formula & system & method & remark & H–Hf nearest-neighbour bond length for charge -2 [Å] & H off-site displacement, q = -2 [Å] & H–Si nearest-neighbour bond length for charge -3 [Å] & H off-site displacement, q = -3 [Å] \\
\hline
zircon-type HfSiO$_{4}$ & H$_\text{O}$ defect & HSE06 hybrid DFT & this charge state isn't settled & 1.86 & 1.07 & 1.77 & 1.08 \\